Simulation summary

r2SCANh run on Ba₂UMnS₄O₂ (space group I4/mmm) finished: maximum site-projected spin moment = 4.387 Bohr magnetons
optB88-vdW run on Ir₃Pt (space group I4/mmm), copper at the platinum position (Cu_Pt), 1 in 8 finished: average DOS within approximately ±0.4 eV of the Fermi level = 1.092 states/eV per atom
r2SCAN meta-GGA run on wolframite InTaO₄, mercury at the indium position (Hg_In), 1 in 8 finished: ΔE_sub = 5.50 eV
DFT (PBEsol) run on Cu2MnSiS4 (space group I-42m), (100) surface, 10.6 Å film finished: maximum site-projected spin moment = 3.959 Bohr magnetons